Computed values

With vdW-DF, we obtain for Ruddlesden–Popper Sr₃Ru₂O₇ (space group I4/mmm) a net spin moment of 0.29 Bohr magnetons per atom.

With MS-B86bl, we obtain for Ru₄Fe₂NiAl₇ (space group C2/m) a net spin moment of 0.20 Bohr magnetons per atom.

Calculations on Mo₃Pt₁₂Al (space group P4/mmm) with DFT-PBEsol yield a net spin moment of 0.27 Bohr magnetons per atom.

With BEEF-vdW, we obtain for PrAgAl₃ (space group I4mm) (+0.75% biaxial strain in the (100) plane) a net spin moment of 0.47 Bohr magnetons per atom.

With MS-PBEl, we obtain for MnCu₂TeO₆ (space group R3) (+1.5% biaxial strain in the (0001) plane, other dimensions held) a net spin moment of 0.40 Bohr magnetons per atom.

With AM05, we obtain for TiMnAs (space group P-62m) (spins 120° order) a net spin moment of 0.00 Bohr magnetons per atom.

With DFT-PBEsol, we obtain for Li₂MnSiSe₄ (space group I4̄2m) (+2.25% biaxial strain in the (001) plane) a net spin moment of 0.62 Bohr magnetons per atom.

With DFT-PBEsol, we obtain for CrMnPt₆ (space group P4/mmm) a net spin moment of 0.83 Bohr magnetons per atom.

Calculations on TiCoNi₂Ge₂ (space group P4mm) (on the lattice of TiPdNi2Ge2) with optB86b-vdW yield a net spin moment of 0.36 Bohr magnetons per atom.

Calculations on MnVO₄ (space group Pmc2₁) with r2SCAN-L yield a net spin moment of 0.67 Bohr magnetons per atom.

With DFT-r2SCAN, we obtain for Sr2CrNbO6 (space group C2/m) (spins ferromagnetic) a net spin moment of 0.30 Bohr magnetons per atom.

Calculations on PdFeO₂ (space group R3̄m) (on the lattice of PdCoO2) with DFT-PBEsol yield a net spin moment of 0.26 Bohr magnetons per atom.